Calculated properties

Within r²SCAN, an O atom (bonded to 1 In and 2 Ga; 3.12 Å from the defect) at an O vacancy (charge 0; the missing O was bonded to 1 In and 2 Ga; nearest metals Ga at 1.7 Å, In at 1.9 Å, Ga at 2.4 Å, In at 3.3 Å and Ga at 3.4 Å) in a-InGaZnO$_{4}$ cooled at a rate of 3 × 10¹² K/s (remark: such values missed their lab check; a learned potential made the glass) is found to have a ¹⁷O quadrupolar coupling constant C_Q of 5.59 MHz and an asymmetry parameter η of the electric field gradient tensor of 0.36. An O atom (bonded to 2 In and 2 Zn at 1.98 to 2.20 Å) in In-Zn-O in the amorphous phase (In:Zn at. ratio 1:3) (defect-free, quenched sample 1) was studied in HSE06 on r2SCAN geometries (remark: such values missed their lab check; a learned potential made the glass), where its ¹⁷O quadrupolar coupling constant C_Q equals 2.28 MHz. Within LAK on r2SCAN geometries, an O atom (bonded to 3 In and 1 Zn; 3.31 Å from the defect) at interstitial H (charge +1; as a hydroxyl; nearest metals In at 2.6 Å, In at 2.7 Å, Zn at 2.9 Å, In at 3.2 Å and In at 3.3 Å) in amorphous indium gallium zinc oxide with an atomic ratio of In:Ga:Zn = 4:2:3 (remark: such values missed their lab check; a learned potential made the glass) is found to have a ¹⁷O quadrupolar coupling constant C_Q of 2.20 MHz. Within r²SCAN, an O atom (bonded to 3 Ga; 2.94 Å from the defect) at an O vacancy (charge 0; the missing O was bonded to 3 Ga; nearest metals Ga at 1.5 Å, Ga at 1.7 Å, Ga at 2.2 Å, Ga at 3.3 Å and Ga at 3.5 Å) in amorphous Ga2O3 (remark: such values missed their lab check; a learned potential made the glass) is found to have a ¹⁷O quadrupolar coupling constant C_Q of 5.13 MHz and an asymmetry parameter η of the electric field gradient tensor of 0.40.